DFT results

At the DFT (r2SCAN) level, Mg4NiPd3 in R-3m shows a 400–700 nm absorption cross section per volume of a sphere in water in the small-particle limit of 27 μm²/μm³ and a 700–1350 nm absorption cross section per volume of a sphere in water in the small-particle limit of 4.5 μm²/μm³. At the DFT (r2SCAN) level, Sr5Au3 in I4/mcm shows a 400–700 nm absorption cross section per volume of a sphere in water in the small-particle limit of 60 μm²/μm³ and a 700–1350 nm absorption cross section per volume of a sphere in water in the small-particle limit of 5.5 μm²/μm³. According to DFT (r2SCAN), Ni3Zn7 in C2/m has a 400–700 nm absorption cross section per volume of a sphere in water in the small-particle limit of 16 μm²/μm³ and a 700–1350 nm absorption cross section per volume of a sphere in water in the small-particle limit of 5.6 μm²/μm³. At the DFT (r2SCAN) level, TaNiP in P21/m shows a 400–700 nm absorption cross section per volume of a sphere in water in the small-particle limit of 11 μm²/μm³ and a 700–1350 nm absorption cross section per volume of a sphere in water in the small-particle limit of 5.4 μm²/μm³. According to DFT (r2SCAN), Hf3TiN4 in R-3m has a 400–700 nm absorption cross section per volume of a sphere in water in the small-particle limit of 61 μm²/μm³ and a 700–1350 nm absorption cross section per volume of a sphere in water in the small-particle limit of 0.94 μm²/μm³. According to DFT (r2SCAN), Sc2CuIn8 in P4/mmm has a 400–700 nm absorption cross section per volume of a sphere in water in the small-particle limit of 11 μm²/μm³ and a 700–1350 nm absorption cross section per volume of a sphere in water in the small-particle limit of 3.5 μm²/μm³. According to DFT (r2SCAN), BaPd2SnSb in P4/nmm has a 400–700 nm absorption cross section per volume of a sphere in water in the small-particle limit of 32 μm²/μm³ and a 700–1350 nm absorption cross section per volume of a sphere in water in the small-particle limit of 6.6 μm²/μm³. At the r2SCAN+rVV10 level, SnTeSe in Pnma shows a 400–700 nm absorption cross section per volume of a sphere in water in the small-particle limit of 14 μm²/μm³ and a 700–1350 nm absorption cross section per volume of a sphere in water in the small-particle limit of 4.3 μm²/μm³.